* tetragonal lead mercury selenide PbHgSe2 (I-42d): DFT-HSE06 CBM effective mass 0.50 m_e
* tetragonal CaC4O4 (calcium squarate) (I41/amd), +1.6% uniaxial strain along [100], other dimensions held: LAK CBM effective mass 2.07 m_e